| compound | case | theory | remark | result |
|---|---|---|---|---|
| a free-standing (100) film of 5 cation layers cut from polar orthorhombic (Pca21) Hf0.5Zr0.5O2 | polar axis c, Hf and Zr in alternate planes, bare | r²SCAN+rVV10 | the same calculation in HSE06 missed its lab check; the k-mesh can miss a band edge | ionisation energy from the bulk band edge (polarisation's positive face) 7.81 eV; E$_{vac}$ − E$_{VBM}$(bulk) at the negative polar surface 7.94 eV |
| free-standing (011) slab of polar orthorhombic (Pca21) ZrO$_2$ with 8 cation layers | biaxially strained by -3%, positive and negative faces capped with OH⁻ and H⁺ respectively, 1 of each per 36 Å² cell, polar axis [001] | one-shot HSE06 on r²SCAN+rVV10 orbitals and geometries | not checked against measurements; it may have no barrier to the lower form; sensitive to the arrangement of H; only metastable; the k-mesh can miss a band edge | ionization potential of the positively poled surface 7.49 eV; ionization potential (IP) of the negative polar face 6.47 eV; EA (positive polar face) 2.68 eV; electron affinity χ of the negatively poled surface 1.65 eV; calculated bandgap (counting any surface states) 4.8 eV |
| free-standing (011) slab of polar orthorhombic (Pca21) HfO$_2$ with 8 cation layers | polar axis [001], adsorbed species: OH⁻ (positive face) and H⁺ (negative face), 1 each per 37 Å² | one-shot HSE06 on r²SCAN+rVV10 orbitals and geometries | this method missed its lab check; sensitive to the arrangement of H; the k-mesh can miss a band edge | ionisation energy from the bulk band edge (polarisation's positive face) 8.25 eV; E$_{vac}$ − E$_{VBM}$(bulk) at the negative polar surface 6.93 eV |